{"formula": "CdSnSTe", "sg": "Amm2", "xc": "LDA", "formation energy [eV/atom]": -0.39}
{"formula": "RuCo2PtAl4", "sg": "Cmmm, #65", "xc": "r2SCAN", "remark": "doubtful: it includes the strain energy of another functional's geometry", "formation energy [eV/atom]": -0.73}
{"formula": "Zr2Co2In", "sg": "P4/mbm, #127", "xc": "PBE", "formation energy [eV/atom]": -0.36}
{"formula": "La2NiVO6", "sg": "P4/mmm, #123", "xc": "PBEsol", "formation energy [eV/atom]": -2.63}
{"formula": "MgZnO2", "sg": "F-43m, #216", "xc": "PBE", "formation energy [eV/atom]": -2.03}
{"formula": "lead hafnate", "sg": "I4/m, #87", "xc": "SevenNet-l3i5 (machine-learned potential)", "formation energy [eV/atom]": -2.52}
{"formula": "Mg3SiSe", "sg": "P3m1, #156", "xc": "LDA", "formation energy [eV/atom]": -0.27}
{"formula": "LaAsO3", "sg": "P2_1/m, #11", "xc": "r2SCAN+rVV10", "remark": "doubtful: it includes the strain energy of another functional's geometry", "formation energy [eV/atom]": -2.76}
{"formula": "VPb3", "sg": "Pm-3n, #223", "xc": "PBEsol", "formation energy [eV/atom]": 0.48}
{"formula": "YNbCoAu", "sg": "Amm2, #38", "xc": "PBEsol", "formation energy [eV/atom]": -0.16}
{"formula": "NiAl5", "sg": "C2/m, #12", "xc": "r2SCAN", "formation energy [eV/atom]": -0.15}
{"formula": "Zn4GeSi3N8", "sg": "P-4, #81", "xc": "r2SCAN", "remark": "doubtful: it includes the strain energy of another functional's geometry", "formation energy [eV/atom]": -0.83}
{"formula": "Pb2SnTiO6", "sg": "P4/mmm, #123", "xc": "r2SCAN", "remark": "doubtful: it includes the strain energy of another functional's geometry", "formation energy [eV/atom]": -2.06}
{"formula": "Ge2ZrSnO6", "sg": "Amm2, #38", "xc": "PBEsol", "formation energy [eV/atom]": -1.81}
{"formula": "Re2WMoTe8", "sg": "Pm, #6", "xc": "PBE+D3(BJ)", "formation energy [eV/atom]": -0.09}
{"formula": "Ta2HfNbCo6Al2", "sg": "P3m1, #156", "xc": "MACE-MPA-0 (machine-learned potential)", "formation energy [eV/atom]": -0.37}
{"formula": "Hf2GeSiO8", "sg": "I-4, #82", "xc": "PBEsol", "formation energy [eV/atom]": -3.00}
{"formula": "Ga5P4As", "sg": "R3m", "xc": "PBE", "formation energy [eV/atom]": -0.40}
{"formula": "Fe5Co2", "sg": "Fmmm, #69", "xc": "MACE-MPA-0 (machine-learned potential)", "formation energy [eV/atom]": -0.02}
{"formula": "Na3Zr3In2C2", "sg": "P-4m2", "xc": "MACE-MPA-0 (machine-learned potential)", "formation energy [eV/atom]": 0.11}
{"formula": "InGaSe2", "sg": "R3m", "xc": "PET-OMAD-S+D3(BJ) (machine-learned potential)", "formation energy [eV/atom]": -0.45}
{"formula": "Ta2Ag", "sg": "I4/mcm, #140", "xc": "LDA", "remark": "doubtful: it includes the strain energy of another functional's geometry", "formation energy [eV/atom]": 0.49}
{"formula": "Nb4AsP3", "sg": "P1", "xc": "AM05", "remark": "doubtful: it includes the strain energy of another functional's geometry", "formation energy [eV/atom]": -0.98}
{"formula": "LaTiNS2", "sg": "I2_12_12_1, #24", "xc": "PBE", "formation energy [eV/atom]": -1.64}
{"formula": "CuPb3O4", "sg": "Fmm2, #42", "xc": "r2SCAN+rVV10", "remark": "doubtful: it includes the strain energy of another functional's geometry", "formation energy [eV/atom]": -1.12}
{"formula": "Sn2Bi2Se5", "sg": "Cm, #8", "xc": "PET-OMat-S (machine-learned potential)", "formation energy [eV/atom]": -0.38}
{"formula": "B2NP", "sg": "P-6m2", "xc": "rSCAN", "remark": "doubtful: it includes the strain energy of another functional's geometry", "formation energy [eV/atom]": 0.12}
{"formula": "Co2NiPt2CuAl6", "sg": "Pmm2", "xc": "MACE-MPA-0 (machine-learned potential)", "formation energy [eV/atom]": -0.65}
{"formula": "Gd3Co2Ni7", "sg": "R-3m, #166", "xc": "PBE+U", "formation energy [eV/atom]": -0.30}
{"formula": "RuCoPtSi6", "sg": "I4mm, #107", "xc": "PET-OMat-S (machine-learned potential)", "formation energy [eV/atom]": -0.41}
{"formula": "Sc2GaAlO6", "sg": "R3, #146", "xc": "PBE", "remark": "doubtful: it includes the strain energy of another functional's geometry", "formation energy [eV/atom]": -2.91}
{"formula": "Y2Al5GaN8", "sg": "P4/mmm, #123", "xc": "PET-OMat-S (machine-learned potential)", "formation energy [eV/atom]": -0.96}